Computed values

formula  case  functional  remark  lowest segregation energy E_seg,min with respect to the most stable solute site in bulk Ru (negative if bound) [eV]
H at the symmetric tilt GB in hcp Ru with boundary plane (10-11) and tilt axis [1-210]  1.52 solute atoms per nm²  RPBE  the same calculation in r2SCAN missed its lab check  -0.06